Task: estimate the SCC-DFTB+LJ (tight binding) result for N substituting for C in a sheet of C (3.12% N) (remark: doubtful).
Answer: total spin moment per cell 0.350 Bohr magnetons and max. atomic spin moment ms 0.037 Bohr magnetons

Task: estimate the r2SCAN+D3(BJ) result for Sc substituting for W in WMoS4 [P-6m2] (1 in 4) (remark: doubtful: the moment doesn't fit the electron count, so bands are partly filled on this k-mesh).
Answer: total spin moment per cell 1.313 Bohr magnetons and max. atomic spin moment ms 0.239 Bohr magnetons

Task: estimate the PBE+D3(BJ) result for the neutral N vacancy (site 4 of 8) in Ge5N8Si [Pm] (28-atom host supercell) (remark: doubtful: the moment doesn't fit the electron count, so bands are partly filled on this k-mesh).
Answer: total spin moment per cell 0.628 Bohr magnetons and max. atomic spin moment ms 0.154 Bohr magnetons

Q: What does r2SCAN+rVV10 give for Ag incorporated on the Mg sublattice (site 1 of 2) in MgS [P63mc] (1 out of 16)?
A: The total spin moment per cell is 1 Bohr magnetons and the max. atomic spin moment ms is 0.215 Bohr magnetons.

Q: What does PBE give for a neutral P-on-Mn antisite in K2MnPI [Ima2] (30-atom cell) (remark: not the ground state)?
A: The total spin moment per cell is 24 Bohr magnetons and the max. atomic spin moment ms is 3.967 Bohr magnetons.

Task: estimate the PBE result for In incorporated on the Ga sublattice in a sheet of Ga2NiS4 (1 out of 8) (remark: not the ground state).
Answer: total spin moment per cell 8 Bohr magnetons and max. atomic spin moment ms 1.298 Bohr magnetons

Task: estimate the PBEsol result for Tl substituting for Hg (next to 4 Se) in Hg2Zn4Se5Te [P3m1] (16.7% Tl) (remark: doubtful: the moment doesn't fit the electron count, so bands are partly filled on this k-mesh).
Answer: total spin moment per cell 0.787 Bohr magnetons and max. atomic spin moment ms 0.134 Bohr magnetons

Q: What does PBE give for the neutral O vacancy (site 3 of 4) in MgO8W2Zn [P2] (24-atom host supercell)?
A: The total spin moment per cell is 0.000 Bohr magnetons and the max. atomic spin moment ms is 0.123 Bohr magnetons.

Task: estimate the PBE+D3(BJ) result for the neutral I vacancy in rocksalt IRb [Fm-3m] (32-atom host supercell) (remark: doubtful: the moment doesn't fit the electron count, so bands are partly filled on this k-mesh).
Answer: total spin moment per cell 0.856 Bohr magnetons and max. atomic spin moment ms 0.134 Bohr magnetons

Q: What does r²SCAN give for a neutral Ti-on-Sb antisite in half-Heusler TiCoSb [F-43m] (24-atom cell) (remark: doubtful)?
A: The total spin moment per cell is 1 Bohr magnetons.

Q: What does PBE+rVV10L give for the neutral F self-interstitial in fluorite CaF2 (24-atom host supercell)?
A: The total spin moment per cell is 1 Bohr magnetons and the max. atomic spin moment ms is 0.417 Bohr magnetons.

Task: estimate the rev-vdW-DF2 result for N incorporated on the O sublattice (3-fold site) in HO2Sc [Cmc21] (12.5% N-doped).
Answer: total spin moment per cell 1 Bohr magnetons and max. atomic spin moment ms 0.537 Bohr magnetons

Q: What does r²SCAN give for Nb substituting for Te in Ni3TeO6 [R3] (1 in 4) (remark: not the ground state)?
A: The total spin moment per cell is 23 Bohr magnetons and the max. atomic spin moment ms is 1.649 Bohr magnetons.

Task: estimate the r²SCAN result for the neutral Ti vacancy (site 2 of 2) in O9Pb3SnTi2 [P4mm] (30-atom host supercell) (remark: doubtful: the moment doesn't fit the electron count, so bands are partly filled on this k-mesh).
Answer: total spin moment per cell 1.258 Bohr magnetons and max. atomic spin moment ms 0.738 Bohr magnetons

Q: What does PBEsol give for Se substituting for Cl in rock-salt CsCl [Fm-3m] (1 in 16)?
A: The total spin moment per cell is 1 Bohr magnetons and the max. atomic spin moment ms is 0.348 Bohr magnetons.

Q: What does PBEsol+D3(BJ) give for B incorporated on the Ge sublattice (site 2 of 2) in GeO4Si [Pmmm] (1 out of 6) (remark: doubtful)?
A: The total spin moment per cell is 0.000 Bohr magnetons and the max. atomic spin moment ms is 0.000 Bohr magnetons.

Q: What does PBEsol give for neutral antisite Co on the Ag sublattice in AgCoO2 [R-3m] (28-atom host supercell)?
A: The total spin moment per cell is 2 Bohr magnetons and the max. atomic spin moment ms is 1.707 Bohr magnetons.

Task: estimate the r²SCAN result for Ti incorporated on the Bi sublattice in BiLi2NbO6 [R3] (1 out of 4) (remark: doubtful).
Answer: total spin moment per cell 1 Bohr magnetons

Task: estimate the LDA result for Se substituting for Cl in a sheet of AlCl3 (under +1% of biaxial strain in its plane, 4.17% Se).
Answer: total spin moment per cell 1 Bohr magnetons and max. atomic spin moment ms 0.373 Bohr magnetons

Q: What does PBE give for Cd incorporated on the Al sublattice (site 2 of 3) in Al2O3 [R-3] (1 out of 16)?
A: The total spin moment per cell is 0.999 Bohr magnetons and the max. atomic spin moment ms is 0.103 Bohr magnetons.

Task: estimate the PBE result for the neutral Mg vacancy in AlMg4NbO8 [I-4] (28-atom host supercell).
Answer: total spin moment per cell 2 Bohr magnetons and max. atomic spin moment ms 0.592 Bohr magnetons

Q: What does PBEsol+U give for In incorporated on the Sn sublattice in normal spinel Mg2O4Sn (1 out of 4) (remark: doubtful: the moment doesn't fit the electron count, so bands are partly filled on this k-mesh)?
A: The total spin moment per cell is 0.849 Bohr magnetons and the max. atomic spin moment ms is 0.129 Bohr magnetons.

Q: What does r²SCAN give for a neutral As vacancy (site 1 of 3) in In3Ga3PAs5 [Pmm2] (24-atom cell) (remark: doubtful: the moment doesn't fit the electron count, so bands are partly filled on this k-mesh)?
A: The total spin moment per cell is 0.898 Bohr magnetons and the max. atomic spin moment ms is 0.118 Bohr magnetons.

Q: What does PBEsol give for a neutral Ge vacancy (site 2 of 2) in Ge3SiO8 [C2/m] (36-atom cell) (remark: doubtful: the moment doesn't fit the electron count, so bands are partly filled on this k-mesh)?
A: The total spin moment per cell is 3.526 Bohr magnetons and the max. atomic spin moment ms is 0.427 Bohr magnetons.